gaseous Rh(MeCp)(CO), name: carbonyl(methylcyclopentadienyl)rhodium / ωB97M-V//ωB97X-D3(BJ) (remark: a ground state's spin is unsure) / Rh(4d) character of the hole left by vertical ionisation 50 % / C(2p) character of the hole left by vertical ionisation 43 % / O(2p) character of the hole left by vertical ionisation 4 % / RMS radius of the orbital vacated by vertical ionization 1.8 Å
gaseous Rh(hfac)(cod), name: (1,5-cyclooctadiene)(hexafluoroacetylacetonato)rhodium / ωB97M-V//ωB97X-D3(BJ) / Rh(4d) character of the hole left by vertical ionisation 86 % / Rh(5s) character of the hole left by vertical ionisation 5 % / RMS radius of the orbital vacated by vertical ionization 1.2 Å
gaseous RhClBr2, name: dibromochlororhodium / ωB97M-V//ωB97X-D3(BJ) (remark: a ground state's spin is unsure) / Rh(4d) character of the hole left by vertical ionisation 48 % / Br(4p) character of the hole left by vertical ionisation 42 % / Cl(3p) character of the hole left by vertical ionisation 9 % / RMS radius of the orbital vacated by vertical ionization 1.9 Å
gaseous Rh(acac)(C2H4), name: (acetylacetonato)(ethylene)rhodium / ωB97M-V//ωB97X-D3(BJ) / Rh(4d) character of the hole left by vertical ionisation 86 % / Rh(5s) character of the hole left by vertical ionisation 6 % / O(2p) character of the hole left by vertical ionisation 4 % / RMS radius of the orbital vacated by vertical ionization 1.2 Å
gaseous Rh(CO)(CNMe), name: carbonyl(methyl isocyanide)rhodium / ωB97M-V//ωB97X-D3(BJ) / Rh(4d) character of the hole left by vertical ionisation 56 % / Rh(5s) character of the hole left by vertical ionisation 37 % / C(2p) character of the hole left by vertical ionisation 4 % / RMS radius of the orbital vacated by vertical ionization 1.5 Å
gaseous RhClBr, name: bromochlororhodium / ωB97M-V//ωB97X-D3(BJ) / Rh(4d) character of the hole left by vertical ionisation 94 % / Br(4p) character of the hole left by vertical ionisation 4 % / RMS radius of the orbital vacated by vertical ionization 1.1 Å
gaseous RhCl2Br, name: bromodichlororhodium / ωB97M-V//ωB97X-D3(BJ) (remark: a ground state's spin is unsure) / Rh(4d) character of the hole left by vertical ionisation 45 % / Br(4p) character of the hole left by vertical ionisation 40 % / Cl(3p) character of the hole left by vertical ionisation 15 % / RMS radius of the orbital vacated by vertical ionization 1.8 Å
gaseous RhCl2, name: rhodium dichloride / ωB97M-V//ωB97X-D3(BJ) / Rh(4d) character of the hole left by vertical ionisation 97 % / RMS radius of the orbital vacated by vertical ionization 1.0 Å